Simulation summary

formula  symmetry  system  functional  remark  result
amorphous phase of In-Ga-Zn-O with 3:2:1 cation stoichiometry  -  O atom (neighbours Ga at 1.88 Å (which has 4 O), Zn at 1.97 Å (4 O), In at 2.05 Å (5 O); 2.72 Å from the defect) at an O vacancy (charge 0; the missing O was bonded to 1 In and 2 Ga; nearest metals Ga at 1.5 Å, In at 1.9 Å, Ga at 2.2 Å, Ga at 3.4 Å and Ga at 3.5 Å)  HSE06 on r2SCAN geometries  such values missed their lab check; a learned potential made the glass  ¹⁷O quadrupolar coupling constant C_Q -4.44 MHz; quadrupolar asymmetry parameter ηQ 0.87
Al-doped antipolar orthorhombic Pbca Hf0.5Zr0.5O2 with 12.5% Al on the cation sites and 3.12% charge-compensating O vacancies on the O sites  -  epitaxial constraint: polar phase (111), biaxial strain +2%, orientation of lowest energy for this phase, 1 SQS, Hf14Zr14Al4O62  PBEsol  not checked against measurements  shortest lattice parameter of the pseudocubic cell 5.008 Å; bpc (apc ≤ bpc ≤ cpc) 5.090 Å; longest edge of the pseudocubic cell 5.220 Å
cubic Y2O3  Ia-3  Ge on Y's site next to Ge on Y's site, charge -1, spin 1/2, on the Y site with 6 O at a mean 2.28 Å and the Y site with 6 O at a mean 2.28 Å, about C1 symmetry, nucleus: Ge with 3 O at 1.78 to 1.87 Å, part of the defect and with the most spin  r2SCAN on HSE06 geometries  this charge is never the stable one; the isotropic part lacks core polarization  isotropic ⁷³Ge hyperfine constant -769 MHz; uniaxial part (A∥ − A_iso)/2 of the Ge-73 hyperfine tensor -18.3 MHz
amorphous phase of In-Ga-Zn-O with 2:3:1 cation stoichiometry  -  In atom (bonded to 5 O; 3.57 Å from the defect) at an O vacancy holding two H (charge +2; as one H on metal and a hydroxyl; the missing O was bonded to 2 In and 2 Ga; nearest metals Ga at 1.9 Å, Ga at 2.4 Å, In at 2.5 Å, In at 3.0 Å and In at 3.4 Å)  LAK on r2SCAN geometries  such values missed their lab check, which had only other elements; a learned potential made the glass  ¹¹⁵In NMR quadrupolar coupling parameter C_Q -198 MHz
the gas-phase protolysis MoCp2Cl2 + N2H4 → Mo(NH2NH)CpCl2 + CpH  -  -  ωB97X-D3(BJ)  -  change in entropy from reactants to products at 298 K and 1 bar 27.5 J/(mol K); ΔZPE of reaction -6.9 kJ/mol
zinc-blende SiGe  F-43m  Ir on Si's site, an ordered alloy, net spin 1 μB at charge 0 and 0 μB at charge -1  HISS  the same atoms are lower as another defect; the spin is unsure; such values missed their lab check  vertical luminescence energy for conduction-band electron capture, initial defect charge 0 0.16 eV; E_abs for electron photoemission to the conduction band from q = -1 (vertical) 0.56 eV; vertical emission energy for radiative hole capture at charge state -1 0.79 eV; vertical excitation energy from the VBM to the defect level, initial charge state 0 1.19 eV
cubic OsAl  Pm-3m  Ar interstitial migration  r2SCAN+rVV10 on rescaled r2SCAN geometries  not checked against measurements; the small cell strains the interstitial, raising its energy; the small cell strains the saddle, raising its energy  migration barrier for 3D diffusion without ZPE correction 0.46 eV; 3D diffusion barrier with r2SCAN zero-point correction 0.45 eV
aqueous reaction H2O2 + [Si(OH)3(OB(OH)3)]⁻ → Si(OH)3(OOH) + [B(OH)4]⁻  -  purely implicit solvation in pure water, undissociated molecules at 1 M  r2SCAN-D4/SMD//B3LYP-D4  checked against only a few measurements; continuum solvation is poor at so high a charge  ΔG at 25 °C 33.8 kJ/mol
baddeleyite-type HfO2  -  Ca_{Hf}–Sn_{Hf}, charge -1, spin 1/2, about C1 symmetry, nucleus: Hf with 7 O at 1.98 to 2.32 Å, 2.09 Å from the atom with the most spin  PBEsol on HSE06 geometries  this charge is never the stable one  spin density integrated over the atom's Voronoi cell -0.010 electrons
SiGe:Cd (F-43m, N_Cd = 7.3×10²⁰ cm⁻³, 3.12% of Ge sites)  -  ordered alloy, periodically repeated neutral dopants, lattice constants fixed at the undoped r2SCAN values, no SOC  r2SCAN  the same calculation in HSE06 missed its lab check  computed change in the gap between the host-like VBM and CBM on doping -0.265 eV
wurtzite ZnO  P63mc  Te on O's site, net spin 0 μB at charge +2 and 1 μB at charge +1  HISS  a lower electronic state was found; one vibration describes it poorly; the carrier changes its orbital on the way; such barriers missed their lab check, and real ones can be far lower  Eb,n (classical, CC diagram, q = +2 before capture) 0.00 eV; electron capture barrier from Marcus theory (initial charge state +2) 0.01 eV; Eb,p (classical, CC diagram, q = +1 before capture) 0.15 eV; Eb (Marcus), hole capture, q = +1 0.05 eV
the aqueous cleavage of the Ge-Si bond of GeH2(SiH3)-SiH3 (a cluster model of SiGe) by F⁻  -  1 further explicit water, etchant at 1 mol/L, direct path with no adduct  LC-ωPBE-D3(BJ)/SMD//B3LYP-D4  this method missed its lab check; the change with temperature is unreliable; with so few waters the barrier may be far off; ωB97M-V's barriers for Ge and SiGe are far above those from measured etch rates  log10 of the reaction rate per bond in 1/s from the Eyring equation at 80 °C with 1 M etchant -10.4
Si–Si bond cleavage by aqueous NH2O⁻ at the (100)-like Si(OH)2-Si edge site of the H-terminated Si10 cage cluster  -  extra explicit waters: 3, etchant: 1 M, mechanism: associative  ωB97M-V/SMD//B3LYP-D4  this method missed its lab check  Gibbs free energy of association of the separated reactants into the reactant complex at 25 °C -32.1 kJ/mol; Gibbs free energy of the first transition state (Si-O bond formation) relative to the separated reactants at 25 °C 11.6 kJ/mol; relative Gibbs energy of intermediate 1 (adduct, 25 °C, separated reactants = 0) -14.1 kJ/mol; free energy of intermediate 2, with the bond cleaved and a new group on the centre, relative to the isolated reactants at 25 °C -44.4 kJ/mol; relative Gibbs energy of the third transition state (hydrogen transfer, 25 °C, separated reactants = 0) -15.4 kJ/mol; Gibbs energy ΔG of the post-reactive complex relative to the reactants at infinite separation (25 °C) -105.1 kJ/mol
amorphous Sc2O3  -  one He atom, at one cell's lowest site, centred 2.48 Å from the nearest atom of the undisturbed glass, closest contact He to Sc 2.49 Å, at rest  r2SCAN+rVV10  a learned potential made the glass  net Bader charge of the helium atom -0.04 e; largest single-atom displacement of the glass network 0.04 Å; host strain energy 0.01 eV
AlH3(N(CH3)3)(ads) on Ru(0001) at a preadsorbed Cl coverage of 5.9 nm⁻²  -  slab cell with a surface area of 1.02 nm²  r2SCAN+rVV10//rev-vdW-DF2  the same calculation in rev-vdW-DF2 missed its lab check on clean surfaces  energy of adsorption (negative = exothermic) -3.97 eV
a-In-Ga-O (cation ratio In:Ga = 1:2)  -  O atom (neighbours Ga at 1.79 Å (which has 4 O), In at 2.06 Å (4 O), In at 2.19 Å (6 O); 2.96 Å from the defect) at an O vacancy (charge +1; the missing O was bonded to 1 In and 2 Ga; nearest metals Ga at 2.0 Å, In at 2.0 Å, Ga at 2.5 Å, Ga at 3.0 Å and Ga at 3.4 Å)  HSE06 on r2SCAN geometries  a learned potential made the glass; this form is never the stable one in HSE06  integrated s spin density within the atom's PAW sphere 0.007 electrons; p-orbital spin population in the atom's PAW sphere 0.048 electrons
zinc-blende AlP  -  I_{P}  DD-RSH-CAM  a charge may not be stable  (2+/1+) defect level above the top of the valence band 1.99 eV; (2+/1+) defect level below the bottom of the conduction band 0.50 eV; (1+/0) defect level above the top of the valence band 2.21 eV; (1+/0) defect level below the bottom of the conduction band 0.28 eV
wurtzite AlN  -  Hf_{Al}–Zn_{Al}, in the q = 0 charge state  r2SCAN  such values missed their lab check  N 1s binding energy shift relative to defect-free bulk in the initial-state approximation (single atom 1.3 Å from the defect centre) 0.09 eV; N 1s binding energy shift relative to defect-free bulk in the initial-state approximation (single atom 2.2 Å from the defect centre) 0.20 eV; N 1s core-electron binding energy shift ΔCEBE referenced to defect-free bulk (initial-state model, mean of 2 atoms at a distance of 2.5 Å from the defect centre) -0.41 eV; N 1s core-electron binding energy shift ΔCEBE referenced to defect-free bulk (initial-state model, mean of 2 atoms at a distance of 3.2 Å from the defect centre) 0.34 eV; N 1s binding energy shift relative to defect-free bulk in the initial-state approximation (single atom 3.4 Å from the defect centre) -0.40 eV; N 1s binding energy shift relative to defect-free bulk in the initial-state approximation (single atom 4.4 Å from the defect centre) 0.49 eV
rock-salt PbSe  -  C_{i}  r2SCAN+rVV10 with HSE06 band edges  a lower state may be missing; a further charge may be stable; this method missed its lab check  lower end of the stable charge-state range -1 e
InP  F-43m  ordered alloy with Ge substituting for 1 of 8 In atoms, neutral In7GeP8 supercell, space group F-43m, uniaxial tension along [111], all other stress components relaxed  r2SCAN  -  length of the most stretched Ge–P bond at 12.5% tensile strain 2.850 Å; length of the most stretched Ge–P bond at 15% tensile strain 2.989 Å; length of the most stretched Ge–P bond at 17.5% tensile strain 3.154 Å; length of the most stretched Ge–P bond at 20% tensile strain 3.332 Å
bare a-Al2O3 surface  -  O atom (in CH3O; bonded to C, and to Al of the surface; accepting an H bond from O) of reacted MeOH (split into CH3O (on Al) and H (on O)), 0.90 nm⁻² coverage  r2SCAN+rVV10  one small patch, and a learned potential made the glass; other products may be lower  internuclear distance of the oxygen-carbon bond 1.42 Å; interatomic distance of the O-Al bond (adsorbate to substrate) 1.73 Å; d(H···A) of the H-bond accepted from O 1.58 Å; height along the surface normal, measured from the adsorbate-free slab's topmost heavy atom 0.7 Å
rhombohedral ZnInGaO4  R3m  Fe_{In}, chemically ordered model, uncharged defects at 1E20/cm³, 5 unpaired e⁻ per defect  r2SCAN + T-matrix and Boltzmann transport  this method missed its lab check; leaves out scattering by the defect's spin or reorientation; the real, disordered material conducts heat much less well  lattice thermal conductivity along the c axis at 300 K 16.6 W m-1 K-1
bare anatase TiO2(101)  -  surface Ti atom (bonded to 5 O, and to N of the adsorbate; 0.4 Å below the adsorbate-free surface's top heavy atom) beside the adsorbed product of the step SiH3* → SiH2* + H* (earlier: SiH3(NiPr2) dissociates at its bond to NiPr2), coverage 0.86 per nm²  PBEsol ΔSCF on r2SCAN+rVV10 geometries  its lab check passed, but had no case like this; the product may have lower forms; less sure for a transition metal in a compound  Ti 2p3/2 core-level shift with respect to the substrate line -0.58 eV
wurtzite GaN  P63mc  F on N's site next to In on Ga's site, charge +1, spin 1/2, about Cs symmetry, nucleus: N with 3 Ga at 1.92 to 1.93 Å and 1 In at 2.12 Å, 2.12 Å from the atom with the most spin, mean of 2 alike  PBEsol on HSE06 geometries  this charge is never the stable one  ¹⁴N isotropic hyperfine coupling constant 16.1 MHz; nitrogen-14 anisotropic hyperfine parameter (A∥ − a)/2 2.83 MHz; ¹⁴N nuclear quadrupole coupling constant -0.23 MHz; spin density integrated over the atom's Voronoi cell 0.060 electrons